At the r²SCAN on HSE06 geometries level, a Pd-on-Sn substitution (PdSn) in rutile SnO2 (space group No. 136) (charge -1, spin 1/2, about C2h symmetry, nucleus: Sn with 6 O at 1.99 to 2.08 Å, 3.72 Å from the atom with the most spin, mean of 2 alike) shows a net spin on the atom (in its Voronoi cell) of 0.003 electrons.
At the rev-vdW-DF2 level, chemisorbed P on the Si-terminated (112) facet of tetragonal WSi2 (1.2 P atoms/nm², most stable site) (remark: this method missed its lab check on pure metals) shows an adsorption energy (P taken from gaseous PH3 minus 3/2 H2, negative if exothermic) of -1.10 eV.
According to DFT-r2SCAN, the Zn-N pair (ZnCu–NO) in Cu2O (space group No. 224) (charge 0, C3v symmetry, local vibrational mode: the highest of 2, mainly a stretch of Zn-N) (remark: its lab check passed, but had no case like this) has an isotope shift of the harmonic wavenumber (¹⁵N in place of ¹⁴N at the defect's N) of -15.3 cm-1.
According to DFT-PBEsol, an ordered substitutional alloy with Cu occupying 1/8 of the Ti sites in TiN (space group No. 225) (neutral Ti7CuN8 cell of symmetry R3m, in tension along [100], other stresses relaxed) (remark: not checked against measurements; the cell distorts with no load, and only one orientation of that was followed; earlier instabilities weren't tested; the pure host has one before its peak) has an ideal tensile strength (first peak of the true stress) of 21.1 GPa, an engineering tensile strain at the peak stress of 10 % and a change in the ideal tensile strength from the pure host's of -40.6 %.